Relaxed structures from a DFT study of Sn on C's site next to interstitial H in C (Fd-3m)

They can include metastable forms and reference structures, such as a clean host or a free molecule. Learned potentials proposed many of the starting structures, and made any amorphous part.

A periodic cell (C255HSn, charge +1), relaxed in r2SCAN:
257
Lattice="-7.1195 7.1195 7.1195 7.1195 -7.1195 7.1195 7.1195 7.1195 -7.1195" pbc="T T T"
C 6.226 6.234 -6.228
C 7.119 5.346 -5.34
C 4.451 6.234 -4.452
C 6.224 8.009 -4.454
C 6.233 4.461 -4.445
C 5.338 5.346 -3.559
C 7.109 7.121 -3.569
C 5.337 8.896 -3.561
C 3.555 3.574 -3.549
C 7.13 3.583 -3.548
C 2.668 2.671 -2.666
C 9.799 2.674 -2.666
C 4.451 4.461 -2.662
C 8.013 4.461 -2.665
C 2.683 6.233 -2.683
C 6.226 6.233 -2.671
C 4.449 8.008 -2.671
C 6.233 2.719 -2.619
C 3.556 1.782 -1.771
C 7.127 1.791 -1.759
C 10.682 1.778 -1.778
C 1.781 3.557 -1.782
C 5.341 3.585 -1.753
C 8.9 3.561 -1.778
C 3.564 5.344 -1.782
C 7.113 5.343 -1.777
C 1.805 7.117 -1.806
C 5.337 7.12 -1.781
C 3.56 8.895 -1.778
C 1.777 10.677 -1.778
C 2.664 0.888 -0.882
C 6.23 0.894 -0.881
C 9.797 0.89 -0.881
C 4.45 2.674 -0.882
C 8.012 2.674 -0.88
C 11.57 2.661 -0.895
C 2.679 4.445 -0.894
C 9.787 4.445 -0.891
C 6.225 4.462 -0.876
C 0.94 6.225 -0.94
C 4.45 6.232 -0.889
C 7.994 6.227 -0.895
C 2.677 8.007 -0.895
C 6.224 8.009 -0.891
C 0.893 9.79 -0.891
C 4.449 9.78 -0.881
C 2.664 11.565 -0.88
C 0.876 13.352 -0.876
C 0.07 7.091 -0.07
C 3.557 0 0.004
C 7.118 0.002 0.003
C 10.681 0.002 0.003
C 14.231 0 0.006
C 1.781 1.775 0.002
C 5.338 1.781 0.004
C 8.9 1.778 0.004
C 12.457 1.775 -0.001
C 3.563 3.557 0.002
C 7.114 3.561 0.005
C 10.676 3.55 -0.002
C 1.8 5.331 -0.012
C 5.338 5.346 0.006
C 8.884 5.329 -0.004
C 3.563 7.12 -0.001
C 7.11 7.118 -0.001
C 1.788 8.901 -0.002
C 5.336 8.896 0.003
C 0.009 10.693 -0.004
C 3.56 10.677 0.004
C 2.669 -0.887 0.892
C 6.224 -0.886 0.89
C 9.787 -0.886 0.89
C 0.888 0.889 0.891
C 4.449 0.889 0.891
C 8.007 0.889 0.891
C 11.569 0.888 0.89
C 2.678 2.661 0.89
C 6.226 2.669 0.892
C 9.784 2.661 0.892
C 0.926 4.412 0.883
C 7.997 4.442 0.892
C 4.449 4.451 0.891
C 2.677 6.227 0.886
C 6.223 6.231 0.892
C 0.912 8.01 0.889
C 4.45 8.009 0.89
C -0.868 9.815 0.897
C 2.677 9.794 0.892
C 0.896 11.58 0.892
C 3.565 -1.773 1.779
C 7.109 -1.771 1.778
C 10.677 -1.772 1.781
C 1.778 0.001 1.779
C 5.337 0.001 1.778
C 8.897 0.001 1.779
C 12.457 0.001 1.778
C -0.002 1.777 1.778
C 3.562 1.776 1.778
C 7.112 1.773 1.779
C 10.677 1.775 1.779
C 1.796 3.542 1.775
C 8.872 3.533 1.782
C 5.337 3.56 1.778
C 0.045 5.293 1.75
C 3.561 5.34 1.778
C 7.112 5.338 1.78
C 1.791 7.121 1.778
C 5.337 7.121 1.778
C 3.563 8.9 1.779
C 0.07 8.969 1.808
C -1.778 10.693 1.782
C 1.805 10.705 1.782
C 2.683 -2.657 2.666
C 9.783 -2.656 2.672
C 0.888 -0.887 2.667
C 4.451 -0.888 2.665
C 8.007 -0.888 2.666
C 2.668 0.89 2.665
C 6.226 0.888 2.665
C 9.789 0.888 2.667
C 0.889 2.667 2.665
C 4.448 2.671 2.665
C 7.995 2.656 2.666
C 11.564 2.661 2.672
C -0.897 4.439 2.663
C 2.671 4.449 2.665
C 9.738 4.398 2.674
C 6.225 4.451 2.667
C 0.899 6.236 2.663
C 4.449 6.234 2.665
C 7.997 6.224 2.675
C 2.677 8.013 2.672
C 6.223 8.007 2.668
C -2.664 9.815 2.693
C 0.94 9.839 2.674
C -0.713 8.222 2.848
C 1.781 -1.776 3.554
C 5.338 -1.781 3.553
C 8.901 -1.775 3.556
C 3.557 -0.001 3.551
C 7.119 0 3.553
C 10.684 0 3.553
C 1.773 1.779 3.552
C 5.34 1.781 3.551
C 8.896 1.774 3.555
C 10.667 3.538 3.568
C -0.003 3.558 3.558
C 3.559 3.565 3.552
C 7.115 3.557 3.554
C -1.811 5.293 3.606
C 1.78 5.341 3.558
C 5.337 5.349 3.55
C 8.875 5.328 3.571
C -3.631 7.091 3.63
C 0.045 7.149 3.606
C 3.561 7.121 3.559
C 7.112 7.119 3.561
C 1.8 8.911 3.568
C 5.338 8.893 3.553
C -1.753 8.969 3.63
C 4.451 -2.678 4.438
C 8.013 -2.675 4.438
C 2.664 -0.893 4.436
C 6.233 -0.895 4.438
C 0.871 0.89 4.431
C 4.45 0.888 4.434
C 8.016 0.887 4.438
C -0.896 2.667 4.45
C 2.664 2.675 4.438
C 6.231 2.674 4.436
C 0.885 4.453 4.446
C 4.449 4.468 4.431
C 2.671 6.234 4.45
C 6.225 6.232 4.448
C 4.449 8.008 4.448
C 9.784 2.659 4.454
C -2.677 4.412 4.487
C 7.997 4.445 4.454
C -4.501 6.225 4.501
C -0.897 6.236 4.46
C -2.672 8.01 4.472
C 0.926 8.016 4.487
C 5.341 -3.587 5.314
C 3.555 -1.791 5.325
C 7.13 -1.792 5.316
C 1.742 -0.009 5.303
C 5.341 -0.003 5.325
C -0.009 1.779 5.334
C 3.559 1.779 5.304
C 7.129 1.783 5.325
C 1.776 3.562 5.337
C 5.347 3.596 5.303
C -0.003 5.341 5.341
C 3.559 5.347 5.334
C 7.115 5.345 5.342
C 5.337 7.12 5.339
C -1.786 3.542 5.357
C -3.572 5.331 5.361
C -5.367 7.117 5.366
C -1.783 7.121 5.352
C 1.796 7.124 5.357
C 8.012 -4.46 6.225
C 6.233 -2.721 6.18
C 4.455 -0.914 6.203
C 2.606 0.853 6.167
C 6.252 0.883 6.203
C 0.878 2.675 6.224
C 4.486 2.732 6.167
C -0.896 4.449 6.232
C 2.664 4.461 6.224
C 6.231 4.463 6.225
C -2.675 6.227 6.238
C 0.889 6.234 6.232
C 4.448 6.234 6.228
C 6.226 8.007 6.23
C 5.366 -1.851 7.05
C 7.127 -3.581 7.108
C 3.493 -0.053 7.053
C 1.743 1.779 7.12
C 5.391 1.846 7.053
C -0.009 3.565 7.12
C 3.559 3.595 7.12
C -5.343 5.344 7.125
C -1.783 5.34 7.122
C 1.773 5.347 7.12
C 5.34 5.348 7.118
H 3.591 1.748 7.151
C 4.185 1.154 7.745
C 6.406 -1.068 7.797
C 6.23 -4.459 8.005
C 4.448 -2.693 8.008
C 2.642 -0.914 8.016
C 0.873 0.888 8.011
C -0.895 2.671 8.009
C 2.606 2.732 8.046
C -2.67 4.451 8.01
C 0.871 4.468 8.009
C 4.45 4.465 8.011
C 5.337 -3.572 8.897
C 3.489 -1.851 8.927
C 1.764 -0.003 8.902
Sn 5.312 0.027 8.872
C -0.01 1.781 8.9
C -1.782 3.56 8.898
C 1.742 3.596 8.908
C 3.493 1.846 8.952
C 2.642 0.883 9.813
C -2.669 2.669 9.786
C 0.875 2.674 9.792
C -0.894 4.451 9.786
C 4.236 -1.068 9.967
C 1.764 1.783 10.69
C -3.556 3.561 10.675
C -0.007 3.557 10.675
C 0.878 0.887 11.577
C -0.895 2.656 11.556
C -0.005 1.774 12.457

A periodic cell (C255HSn, net moment 1 μB), relaxed in r2SCAN:
257
Lattice="-7.1195 7.1195 7.1195 7.1195 -7.1195 7.1195 7.1195 7.1195 -7.1195" pbc="T T T"
C 6.228 6.241 -6.228
C 7.125 5.358 -5.339
C 6.224 8.01 -4.454
C 6.238 4.481 -4.439
C 4.45 6.241 -4.45
C 5.339 5.358 -3.552
C 3.562 7.124 -3.563
C 7.108 7.124 -3.57
C 5.337 8.896 -3.558
C 3.561 3.604 -3.529
C 7.128 3.584 -3.55
C 2.672 2.679 -2.666
C 8.011 4.457 -2.667
C 2.679 6.238 -2.678
C 6.224 6.238 -2.669
C 4.449 8.01 -2.668
C 2.663 9.779 -2.663
C 6.231 2.715 -2.624
C 4.449 4.478 -2.649
C 3.558 1.784 -1.774
C 7.124 1.788 -1.762
C 1.781 3.56 -1.781
C 5.339 3.586 -1.754
C 8.896 3.55 -1.782
C 7.108 5.34 -1.779
C 3.563 5.354 -1.773
C 1.799 7.12 -1.801
C 5.338 7.124 -1.777
C 3.559 8.896 -1.775
C 1.778 10.68 -1.777
C 2.667 0.89 -0.885
C 6.228 0.893 -0.883
C 9.796 0.888 -0.882
C 0.895 2.659 -0.896
C 4.449 2.674 -0.883
C 8.006 2.667 -0.881
C 11.57 2.656 -0.898
C 2.677 4.45 -0.891
C 9.779 4.424 -0.899
C 6.221 4.458 -0.876
C 4.449 6.237 -0.884
C 7.986 6.218 -0.897
C 2.674 8.009 -0.891
C 6.227 8.01 -0.889
C 0.893 9.799 -0.886
C 4.45 9.779 -0.878
C 2.667 11.569 -0.881
C -0.005 0.004 0.004
C 3.56 0.003 0.003
C 7.115 0.002 0.002
C 10.681 0.004 0.003
C 1.784 1.776 0
C 5.334 1.779 0.004
C 8.897 1.775 0.004
C 12.459 1.774 -0.003
C 7.103 3.55 0.006
C 10.673 3.54 -0.005
C 3.562 3.558 0.002
C 1.796 5.333 -0.008
C 5.337 5.346 0.007
C 8.854 5.292 -0.002
C 3.561 7.122 0.002
C 7.113 7.117 -0.002
C 1.784 8.903 -0.001
C 5.338 8.896 0.005
C 0.03 10.724 0.003
C 2.675 -0.882 0.891
C 6.223 -0.885 0.891
C 9.785 -0.881 0.891
C 0.89 0.891 0.89
C 4.449 0.889 0.892
C 8.003 0.888 0.892
C 11.568 0.889 0.89
C 2.68 2.66 0.891
C 6.219 2.663 0.893
C 9.78 2.656 0.892
C 0.929 4.407 0.887
C 7.98 4.422 0.892
C 4.448 4.451 0.892
C 2.675 6.228 0.888
C 6.225 6.231 0.892
C 0.904 8.013 0.891
C 4.45 8.008 0.891
C 2.676 9.794 0.891
C -0.838 9.874 0.895
C 0.909 11.598 0.891
C 0.048 5.284 1.748
C 3.566 -1.773 1.779
C 7.108 -1.769 1.778
C 10.676 -1.763 1.782
C 1.782 0.005 1.779
C 5.336 0.001 1.78
C 8.894 0.003 1.781
C 12.456 0.006 1.779
C 0 1.777 1.779
C 3.563 1.776 1.78
C 7.107 1.771 1.783
C 10.675 1.774 1.781
C 1.8 3.539 1.776
C 8.866 3.525 1.784
C 5.335 3.559 1.781
C 3.561 5.34 1.78
C 7.112 5.336 1.779
C 1.787 7.121 1.779
C 5.339 7.12 1.777
C 3.563 8.898 1.776
C 0.058 8.966 1.806
C -1.765 10.731 1.796
C 1.804 10.705 1.781
C 2.682 -2.661 2.663
C 9.783 -2.646 2.675
C 0.89 -0.882 2.666
C 4.45 -0.889 2.667
C 8.003 -0.884 2.67
C 2.67 0.891 2.668
C 6.222 0.887 2.67
C 9.785 0.889 2.671
C 0.892 2.666 2.668
C 4.447 2.67 2.67
C 7.99 2.653 2.671
C 11.563 2.658 2.673
C -0.896 4.434 2.665
C 2.672 4.447 2.668
C 9.737 4.391 2.673
C 6.224 4.452 2.669
C 0.898 6.233 2.664
C 4.45 6.234 2.665
C 8.006 6.228 2.669
C 2.675 8.012 2.669
C 6.229 8.007 2.664
C 0.934 9.835 2.672
C 4.451 9.783 2.66
C -2.666 9.874 2.723
C -0.722 8.192 2.839
C 1.78 -1.779 3.55
C 5.341 8.891 3.548
C 3.564 10.669 3.545
C 5.337 -1.783 3.554
C 8.898 -1.769 3.557
C 3.557 -0.002 3.555
C 7.113 0.002 3.56
C 1.776 1.779 3.556
C 5.336 1.781 3.559
C 8.891 1.774 3.561
C 10.666 3.535 3.57
C -0.002 3.556 3.559
C 3.56 3.563 3.558
C 7.111 3.558 3.559
C -1.813 5.284 3.609
C 1.78 5.341 3.558
C 8.878 5.329 3.568
C 5.337 5.351 3.55
C 0.045 7.15 3.606
C 3.561 7.121 3.557
C 1.797 8.907 3.566
C -1.755 8.966 3.62
C 4.45 -2.698 4.421
C 8.012 -2.672 4.439
C 2.661 -0.902 4.428
C 6.227 -0.892 4.448
C 0.867 0.887 4.429
C 4.446 0.889 4.447
C 8.008 0.891 4.447
C 2.667 2.67 4.45
C 6.224 2.678 4.444
C 0.886 4.452 4.447
C 4.449 4.472 4.433
C 2.671 6.236 4.449
C 6.229 6.235 4.445
C 4.451 8.008 4.445
C 2.677 9.786 4.448
C -0.894 2.666 4.453
C -2.674 4.407 4.49
C 7.998 4.448 4.454
C -0.897 6.233 4.459
C -2.67 8.013 4.465
C 0.925 8.011 4.486
C 5.343 -3.594 5.308
C 3.557 -1.827 5.295
C 7.126 -1.79 5.319
C 1.733 -0.011 5.295
C 5.327 0.002 5.342
C -0.005 1.779 5.337
C 3.561 1.776 5.333
C 7.117 1.788 5.338
C 1.778 3.563 5.339
C 5.337 3.601 5.309
C -0.004 5.341 5.341
C 3.558 5.352 5.333
C 7.116 5.35 5.34
C -1.783 7.121 5.348
C 5.339 7.123 5.336
C 3.562 8.894 5.339
C -1.785 3.539 5.361
C -3.569 5.333 5.357
C -5.362 7.12 5.36
C 1.796 7.125 5.357
C 6.231 -2.728 6.178
C 4.438 -0.954 6.182
C 8.05 -0.888 6.185
C 2.61 0.841 6.171
C 6.227 0.906 6.231
C 0.889 2.67 6.228
C 4.463 2.745 6.186
C -0.893 4.447 6.233
C 2.663 4.47 6.224
C 6.233 4.473 6.225
C -6.239 6.238 6.24
C -2.673 6.228 6.236
C 0.888 6.236 6.232
C 4.449 6.238 6.227
C 3.349 -0.271 6.91
C 5.366 -1.864 7.048
C 7.129 -3.585 7.107
C 7.174 -0.023 7.062
C 1.772 1.776 7.122
C 5.39 1.959 7.086
C -3.559 3.558 7.123
C -0.003 3.563 7.121
C 3.55 3.602 7.112
C -1.782 5.34 7.122
C -5.334 5.354 7.124
C 1.772 5.352 7.119
C 5.34 5.356 7.118
H 3.742 0.968 7.303
C 6.413 -1.088 7.804
C 6.232 -4.461 8.005
C 4.446 -2.703 8.007
C 2.621 -0.954 7.999
C 0.886 0.889 8.007
C 4.401 1.396 7.962
C -0.891 2.67 8.009
C 2.625 2.745 8.024
C -2.669 4.451 8.009
C 0.872 4.472 8.011
C 4.45 4.478 8.011
Sn 5.275 -0.002 8.836
C 5.337 -3.577 8.898
C 3.487 -1.864 8.927
C 1.781 0.002 8.888
C -0.002 1.781 8.897
C -1.78 3.559 8.896
C 1.748 3.601 8.898
C 3.525 1.959 8.951
C 2.67 0.906 9.788
C 0.883 2.678 9.785
C -0.892 4.452 9.785
C 4.243 -1.088 9.974
C -0.001 0.002 10.675
C 3.5 -0.023 10.735
C 1.777 1.788 10.678
C -0.002 3.558 10.672
C 2.624 -0.888 11.612
C 0.886 0.891 11.569
C -0.891 2.653 11.552
C 0 1.774 12.452
C -0.891 0.889 13.346

A periodic cell (C255HSn, charge -1), relaxed in r2SCAN:
257
Lattice="-7.1195 7.1195 7.1195 7.1195 -7.1195 7.1195 7.1195 7.1195 -7.1195" pbc="T T T"
C 6.23 6.244 -6.228
C 7.129 5.363 -5.337
C 6.225 8.01 -4.452
C 6.24 4.487 -4.437
C 4.45 6.244 -4.448
C 7.128 3.585 -3.55
C 3.562 7.125 -3.561
C 7.111 7.126 -3.567
C 5.338 8.897 -3.557
C 3.562 3.615 -3.52
C 5.341 5.363 -3.549
C 2.672 2.682 -2.665
C 8.012 4.457 -2.666
C 2.678 6.24 -2.676
C 6.226 6.24 -2.666
C 4.449 8.011 -2.667
C 2.663 9.778 -2.663
C 6.229 2.714 -2.627
C 4.449 4.484 -2.644
C 3.558 1.785 -1.776
C 7.122 1.786 -1.763
C 8.896 3.547 -1.782
C 1.781 3.561 -1.781
C 5.338 3.586 -1.754
C 7.111 5.341 -1.776
C 3.563 5.358 -1.769
C 5.339 7.125 -1.775
C 3.559 8.896 -1.774
C 1.778 10.68 -1.778
C 2.668 0.891 -0.886
C 6.226 0.892 -0.885
C 9.795 0.888 -0.882
C 0.895 2.659 -0.895
C 4.448 2.674 -0.883
C 8.004 2.664 -0.883
C 11.569 2.655 -0.899
C 9.778 4.419 -0.9
C 2.676 4.451 -0.89
C 6.221 4.457 -0.876
C 4.449 6.239 -0.882
C 7.99 6.215 -0.893
C 2.672 8.01 -0.89
C 0.893 9.801 -0.886
C 4.45 9.78 -0.879
C -0.003 0.006 0.004
C 3.561 0.003 0.003
C 7.113 0.002 0.002
C 10.681 0.005 0.003
C 1.784 1.776 0
C 5.332 1.777 0.004
C 8.895 1.773 0.004
C 12.459 1.774 -0.004
C 7.098 3.544 0.007
C 10.671 3.538 -0.006
C 3.561 3.559 0.003
C 1.794 5.334 -0.007
C 5.337 5.346 0.008
C 8.848 5.282 0.005
C 3.561 7.122 0.003
C 7.116 7.116 -0.001
C 1.783 8.904 0
C 5.34 8.895 0.004
C 0.038 10.734 0.004
C 2.677 -0.881 0.89
C 6.222 -0.885 0.891
C 9.785 -0.88 0.891
C 0.892 0.892 0.891
C 4.448 0.888 0.892
C 8.002 0.888 0.892
C 11.568 0.889 0.89
C 2.679 2.66 0.892
C 6.215 2.659 0.892
C 9.779 2.655 0.891
C 0.926 4.409 0.888
C 7.972 4.412 0.889
C 4.448 4.45 0.893
C 2.673 6.229 0.888
C 6.226 6.23 0.892
C 0.901 8.014 0.891
C 4.45 8.008 0.889
C 2.675 9.794 0.89
C -0.828 9.889 0.892
C 0.914 11.604 0.89
C 0.042 5.288 1.748
C 3.566 -1.774 1.779
C 7.107 -1.768 1.778
C 10.677 -1.76 1.783
C 1.783 0.006 1.781
C 5.334 0 1.781
C 8.893 0.004 1.782
C 12.457 0.007 1.78
C 0.001 1.777 1.78
C 3.563 1.776 1.781
C 7.105 1.769 1.783
C 10.674 1.774 1.781
C 1.798 3.54 1.777
C 8.863 3.522 1.784
C 5.333 3.558 1.782
C 3.56 5.34 1.78
C 7.111 5.332 1.778
C 1.784 7.121 1.778
C 5.339 7.12 1.776
C 3.563 8.896 1.774
C 0.054 8.964 1.804
C -1.761 10.741 1.8
C 1.804 10.706 1.78
C 2.682 -2.663 2.662
C 9.782 -2.641 2.678
C 0.892 -0.88 2.668
C 4.45 -0.889 2.668
C 8.002 -0.883 2.671
C 2.671 0.891 2.671
C 6.22 0.887 2.672
C 9.784 0.89 2.672
C 0.893 2.665 2.67
C 4.447 2.669 2.672
C 7.989 2.651 2.671
C 11.564 2.658 2.673
C -0.897 4.435 2.664
C 2.671 4.447 2.669
C 9.737 4.389 2.672
C 6.223 4.451 2.669
C 0.894 6.233 2.663
C 4.45 6.235 2.664
C 8.007 6.226 2.665
C 2.674 8.011 2.668
C 6.23 8.006 2.662
C 0.931 9.833 2.671
C 4.45 9.779 2.656
C -2.67 9.889 2.733
C -0.73 8.18 2.831
C 5.336 5.352 3.549
C 5.342 8.889 3.546
C 3.565 10.663 3.539
C 1.782 -1.778 3.552
C 5.336 -1.787 3.552
C 8.897 -1.767 3.559
C 3.557 -0.004 3.558
C 7.111 0 3.562
C 1.778 1.778 3.561
C 5.334 1.779 3.563
C 8.889 1.774 3.562
C 10.665 3.534 3.57
C -0.002 3.557 3.559
C 3.559 3.562 3.561
C 7.11 3.557 3.559
C -1.813 5.288 3.603
C 1.778 5.341 3.557
C 8.878 5.328 3.565
C 3.56 7.122 3.555
C 0.04 7.15 3.601
C 1.795 8.906 3.564
C -1.757 8.964 3.615
C 4.448 -2.708 4.413
C 8.011 -2.671 4.44
C 2.665 -0.904 4.432
C 6.223 -0.894 4.449
C 0.872 0.885 4.433
C 8.005 0.891 4.449
C 6.223 2.679 4.446
C 0.887 4.451 4.448
C 4.45 4.475 4.432
C 2.67 6.236 4.448
C 6.23 6.237 4.443
C 4.45 8.007 4.444
C 2.676 9.783 4.446
C 4.447 0.887 4.453
C -0.891 2.665 4.454
C 2.671 2.667 4.457
C -2.674 4.409 4.487
C 7.998 4.448 4.453
C -0.898 6.233 4.455
C -2.671 8.014 4.462
C 0.922 8.01 4.484
C 5.342 -3.597 5.305
C 3.563 -1.837 5.29
C 7.124 -1.792 5.32
C 1.747 -0.008 5.308
C 5.322 -0.006 5.346
C 8.916 0.001 5.321
C 0 1.778 5.339
C 3.568 1.773 5.348
C 7.114 1.787 5.341
C 1.78 3.562 5.341
C 5.337 3.607 5.307
C -0.004 5.341 5.339
C 3.558 5.354 5.332
C 7.117 5.352 5.339
C -1.783 7.121 5.345
C 5.34 7.123 5.335
C 3.562 8.893 5.337
C -1.785 3.54 5.359
C -3.569 5.334 5.355
C 1.794 7.125 5.356
C 6.23 -2.73 6.179
C 4.418 -0.968 6.178
C 8.046 -0.888 6.187
C 2.635 0.822 6.196
C -0.89 0.891 6.232
C 6.22 0.906 6.234
C 0.896 2.667 6.232
C 4.464 2.752 6.184
C -0.892 4.447 6.233
C -4.451 4.451 6.237
C 2.664 4.473 6.225
C 6.236 4.478 6.224
C -6.237 6.24 6.239
C -2.673 6.229 6.234
C 0.887 6.236 6.232
C 4.45 6.24 6.227
C 3.361 -0.286 6.922
C 5.363 -1.867 7.044
C 7.128 -3.586 7.106
C 7.168 -0.021 7.063
C 1.786 1.773 7.129
C 5.39 1.99 7.092
C -3.558 3.559 7.122
C -0.001 3.562 7.12
C 3.551 3.608 7.112
C -1.781 5.34 7.121
C -5.331 5.358 7.124
C 1.771 5.354 7.119
C 5.341 5.36 7.118
H 3.845 0.834 7.407
C 6.404 -1.086 7.806
C 6.232 -4.461 8.005
C 4.444 -2.705 8.005
C 2.617 -0.968 7.979
C 0.892 0.887 8.008
C 4.431 1.486 7.992
C -0.889 2.669 8.008
C 2.622 2.752 8.026
C -2.668 4.45 8.009
C 0.871 4.475 8.011
C 4.451 4.483 8.012
Sn 5.235 0.016 8.796
C 5.336 -3.577 8.897
C 3.483 -1.867 8.924
C 1.785 -0.006 8.883
C 0.001 1.779 8.896
C -1.779 3.558 8.895
C 1.746 3.607 8.898
C 3.531 1.99 8.952
C 2.673 0.906 9.781
C 0.884 2.679 9.784
C -0.893 4.451 9.784
C 4.245 -1.086 9.965
C 0.001 0 10.672
C 3.502 -0.021 10.729
C 1.78 1.787 10.675
C -0.002 3.557 10.671
C 2.626 -0.888 11.607
C 0.888 0.891 11.566
C -0.89 2.651 11.551
C 1.759 0.001 12.478
C 0.001 1.774 12.451
C -0.89 0.89 13.346
